According to r2SCAN with HSE06 band edges, F on O's site in Mg5(BO3)3F (Pnma) (site 8d at 0.01 0.14 0.81) has an emission width at 300 K (hole capture at charge -1) of 1.13 eV. According to r2SCAN with HSE06 band edges, a N vacancy (V_N) in scandium gallium nitride ScGa3N4 (Cm, monoclinic) (site 2a at 0.06 0 0.71) (remark: further charges may be stable) has an emission width at 300 K (electron capture at charge +2) of 0.51 eV. At the r2SCAN with HSE06 band edges level, As-site Te (Te_As) in iridium arsenide IrAs3 (Im-3, cubic) (remark: further charges may be stable) shows an emission width at 300 K (electron capture at charge +1) of 0.23 eV. According to r2SCAN with HSE06 band edges, an As vacancy (V_As) in gallium aluminum arsenide GaAl2As3 (Cc, monoclinic) (site 4a at 0.37 0.42 0.12) (remark: further charges may be stable) has an emission width at 300 K (hole capture at charge -1) of 0.38 eV. At the r2SCAN with HSE06 band edges level, Ni on Mg's site in La2MgGeO6 (R-3) (remark: further charges may be stable) shows an emission width at 300 K (electron capture at charge +2) of 0.65 eV. According to r2SCAN with HSE06 band edges, an O vacancy (V_O) in orthorhombic Y2TiO5 (Pnma, orthorhombic) (site 4c at 0.27 0.25 0.38) (remark: further charges may be stable) has an emission width at 300 K (hole capture at charge +1) of 0.67 eV. According to r2SCAN with HSE06 band edges, N on O's site in MgPdPt2O6 (Cmmm) (site 8p at 0.21 0.37 0) has an emission width at 300 K (hole capture at charge -1) of 0.44 eV. According to r2SCAN+rVV10 with HSE06 band edges, Al-site Si (Si_Al) in silver magnesium aluminum telluride AgMg2AlTe4 (I-42m, tetragonal) has an emission width at 300 K (hole capture at charge 0) of 0.31 eV.